polar orthorhombic (Pca21) ZrO2 with Sr on 3.12% of the cation sites and compensating vacancies on 1.56% of the O sites (stress-free, one quasi-random Zr31SrO63 cell) was studied in r²SCAN+rVV10, where its volume per cation site equals 34.15 Å³ and its mean polar displacement of the anions from their fluorite sites equals 0.281 Å.
Within r²SCAN+rVV10, polar orthorhombic (Pca21) Hf0.5Zr0.5O2 with Y on 18.8% of the cation sites and compensating vacancies on 4.69% of the O sites (stress-free, one quasi-random Hf13Zr13Y6O61 cell) (remark: the polar phase is strongly distorted; a more distorted form of the stress-free polar phase is lower) is found to have a volume per cation site of 34.41 Å³ and a mean polar displacement of the anions from their fluorite sites of 0.205 Å.
Within r²SCAN+rVV10, vacancy-compensated Mg-doped Pca2₁ ZrO2, Mg on 3.12% of cation sites and vacancies on 1.56% of O sites ((001) film at 0% biaxial strain, one quasi-random Zr31MgO63 cell, uniform polarization reversal with oxygen crossing the cation planes, through Pbcm) is found to have a volume per cation site (at the transition state) of 33.19 Å³ and a calculated band gap (at the transition state) of 3.8 eV.
vacancy-compensated Al-doped Pca2₁ ZrO2, Al on 6.25% of cation sites and vacancies on 1.56% of O sites ((111) film at +2% biaxial strain, one quasi-random Zr30Al2O63 cell, uniform polarization reversal with oxygen crossing the cation planes, through Pbcm) was studied in r²SCAN+rVV10 (remark: the polar phase is strongly distorted), where its volume per cation site (at the transition state) equals 34.02 Å³ and its calculated band gap (at the transition state) equals 3.9 eV.